Computed values

When 4H-SiC(0001) (top Si atoms each bonded to one H) after replacing 1.0 H/nm² with Cl (0.98 nm² supercell) is calculated with r2SCAN+rVV10 (remark: from a provisional projection; on the hexagonally stacked one of this polytype's two terraces), the avg. ICOHP (Si–C back bonds, intact), before modification, surface Si binding 1 added Cl is -7.02 eV and the final-state average ICOHP of the unbroken back bonds to C of surface Si atoms having 1 added Cl neighbors is -7.22 eV.

When diamond(111), with one H on each top C atom, after replacing 13.7 H per nm² by F (0.88 nm² supercell) is calculated with r2SCAN+rVV10 (remark: from a provisional projection), the mean ICOHP in the starting surface of the carbon–carbon back bonds that remain intact, surface C subsequently bonded to 1 added F is -10.78 eV and the mean ICOHP per intact C–C back bond in the modified surface, surface C carrying 1 added F is -10.83 eV.